First-principles data

compound, symmetry, system, theory, remark, result, lab value
hexagonal KAl₁₁O₁₇, P6₃/mmc, -, r2SCAN, -, Wulff-averaged surface energy 1.79 J m-2; equilibrium morphology flatness 1.19; elongation ratio of the Wulff shape 1; formation energy ΔE_f for a 5 nm crystallite -3.094 eV per atom, -
orthorhombic NaBa₄Lu₃H₆O₆, Cmmm, -, r2SCAN, -, atomic volume 16 Å^3/atom, -
rhombohedral CsTaWN₄, R3̄m, -, HSE06, -, calculated energy band gap 2.9 eV, -
tetragonal VO₂, P4/nmm, (113) face, r2SCAN, -, surface energy 0.4 J m-2, -
NaCu15Zn8Sn8S32, P-4, -, r2SCANh, -, mass density 4.49 g/cm3; formation energy with respect to competing phases 11 meV atom⁻¹, -
orthorhombic Ba₃Pb₂O₃, Cmcm, (100) face, r2SCAN, "on the BaO side of (100), next to Ba and O", dissociative chemisorption energy of H₂ with fragments on neighbouring sites at the r²SCAN level -0.03 eV, -
monoclinic Ca₉(O₂)(OH)₁₆, C2/m, -, r2SCAN, -, calculated E_g^dir 3.81 eV, -
rhombohedral Sc₂TiTa₂N₅, R3̄m, -, r2SCAN, the magnetic order is undecided, highest magnetic moment on any atom 0.50 μB; saturation magnetisation μ_0M_s 0.09 T; magnitude of the spin polarisation P at the Fermi energy 38 %; E(lowest non-FM order) − E(FM) 1 meV per magnetic atom, -
monoclinic HfAu₉, C2/m, -, r2SCAN, -, mass density 18.25 g/cm3; formation energy with respect to competing phases 19 meV atom⁻¹; cohesive energy 3.91 eV per atom; total density of states (TDOS) at E_F 0.34 per eV per atom, -
cubic CdSe, Pa3̄, -, r2SCAN+rVV10, -, enthalpy of formation -0.7 eV per atom, "CdSe (α, P63mc): formation enthalpy = -146.8 kJ/mol (298.15 K, Knudsen/torsion effusion)"
triclinic Cs₂As₆Te, P1, -, r2SCAN+rVV10, -, calculated energy band gap 1.0 eV, -
monoclinic Ho₂Te₃, C2/m, -, r2SCAN+D4, 4f moments left out, magnetic moment per atom 0.0 μB/atom, -
orthorhombic Ba₄Pb₂Ga₃Ta₃O₁₈, Imm2, -, r2SCAN, -, atomic volume 13 Å^3/atom, -
monoclinic MgAl₂O₄, Cm, -, r2SCAN, -, elastic shear modulus 108 GPa; E-modulus 275 GPa, "MgAl2O4 (Fd-3m): shear modulus = 108 GPa; MgAl2O4 (spinel, Fd-3m): Young's modulus = 238 GPa (ceramic, 5% porosity)"
Y6NiGa3Ge2, P21/m, (001) surface, RPBE, -, ΔE_N (RPBE) -1.44 eV, -
PbMgCl6, P-31c, -, r2SCAN, -, mass density 3.33 g/cm3; formation energy with respect to competing phases 31 meV atom⁻¹; cohesive energy 2.87 eV per atom, -
Ni3Pt13Cu2, P-31m, -, r2SCAN, -, atomic volume 14 Å^3/atom, -
rhombohedral ZrTa₂C₂, R3̄m, -, r2SCAN, -, magnetic moment per atom 0.0 μB/atom, -
monoclinic Pd₂AlGe, P2₁, -, r2SCAN, -, atomic volume 15 Å^3/atom, -
tetragonal Ta₄C₅, I4/m, -, r2SCAN, the magnetic order is undecided, magnetic moment per atom 0.0 μB/atom, -
trigonal NiTeSe, P3m1, -, r2SCAN+rVV10, -, bulk modulus K 61 GPa, -
tetragonal UN₂, P4₂/mnm, -, r2SCAN, -, enthalpy of formation -1.4 eV per atom, -
tetragonal In₄SnBi₄, I4/m, (001) face, r2SCAN+rVV10, -, surface energy 0.4 J m-2, -
trigonal HfTi₂Ga, P3̄m1, -, r2SCAN, -, elastic shear modulus 67 GPa; E-modulus 169 GPa, -
V4Mn5Co, P2/m, -, r2SCAN, -, elastic shear modulus 94 GPa; E-modulus 222 GPa, -
CuAl2-type Mn₂B, -, -, r2SCAN, -, mass density 7.27 g/cm3; formation energy with respect to competing phases 41 meV atom⁻¹; total density of states (TDOS) at E_F 0.31 per eV per atom, "density = 7.2 g/cm³ (CuAl2 type, directly measured, not X-ray, direct density measurement)"
orthorhombic ZrPdSb, Pnma, (101) face, r2SCAN, -, surface energy 1.2 J m-2, -
tetragonal ScSi, I4₁/amd, -, r2SCAN, -, magnetic moment per atom 0.0 μB/atom, -
cubic Mn₃Bi₂S₂, I2₁3, -, r2SCAN, -, atomic volume 22 Å^3/atom, -
Sc6Nb3C8, P1, -, r2SCAN, -, enthalpy of formation -0.7 eV per atom, -
cubic Ag₂Te, I4₁32, "ion: Ag, by: vacancy, directions: 1", "r2SCAN+rVV10 (on a learned potential's structures, which DFT didn't relax again where its forces were small, with any size correction from that potential's own relaxations)", -, Ag vacancy migration barrier along the lowest-energy path 0.07 eV, -
rhombohedral CsPmTe₂, R3̄m, -, r2SCAN+rVV10, no self-trapped carrier was found, self-trapping energy of the hole polaron 0.00 eV, -